First-principles data

compound	system	theory	remark	result
oxidation of the Al–As bond in the AlAs cluster model Al(OH)2(H2O)-AsH2 by Br2 in aqueous solution	3 extra explicit H2O, [etchant] = 1 M, multistep oxidation pathway	ωB97M-V/SMD//B3LYP-D4	this method missed its lab check; rough, as its top isn't a saddle; the metal has fewer neighbors than in many solids, so may react far more easily than its film; the metal may hold too few waters; ωB97M-V's barriers on metals are below measured ones	Gibbs energy barrier at 25 °C (largest rise from the reactants or any minimum reached first) 4.7 kJ/mol; log10 of the Eyring rate per bond in s⁻¹ (25 °C, 1 mol/L of etchant) 12.0
amorphous In-Ga-Zn oxide (In:Ga:Zn = 10:1:1)	O atom (bonded to 4 In; 3.62 Å from the defect) at interstitial H (charge -1; as a hydroxyl; nearest metals Ga at 2.7 Å, Zn at 2.7 Å, In at 2.8 Å, In at 3.0 Å and In at 3.2 Å)	HSE06 on r2SCAN geometries	such values missed their lab check; a learned potential made the glass; it may ionize in a larger cell; metals trap two of the electrons, and in HSE06 such forms are almost never as stable as charge +1; includes a lasting rearrangement of the glass	quadrupole coupling C_Q of ¹⁷O 2.53 MHz
cubic scandium oxide	zirconium-zirconium pair (Zr_Sc–Zr_Sc), lowest-energy configuration for each charge state	r2SCAN	the pair may not be bound; not checked against measurements	relaxation volume (charge +2, Fermi level at the valence band top) 4.7 Å³; relaxation volume (charge +2, Fermi level at the conduction band bottom) 7.4 Å³; slope of the formation energy with tensile biaxial strain in the (001) plane (charge +2, Fermi level at the valence band top, minimum over orientations) -62 meV/%; slope of the formation energy with tensile biaxial strain in the (001) plane (charge +2, Fermi level at the valence band top, maximum over orientations) -56 meV/%; slope of the formation energy with tensile strain under uniaxial stress along [110] (charge +2, Fermi level at the valence band top, minimum over orientations) -25 meV/%; slope of the formation energy with tensile strain under uniaxial stress along [110] (charge +2, Fermi level at the valence band top, maximum over orientations) -20 meV/%
zincblende indium phosphide	substitutional gallium on the phosphorus site (Ga_P), -1 charge state, S = 1/2, symmetry close to C1	PBEsol on HSE06 geometries	-	net spin on all the Ga atoms 0.26 electrons; net spin on all the In atoms 0.31 electrons; net spin on all the P atoms 0.43 electrons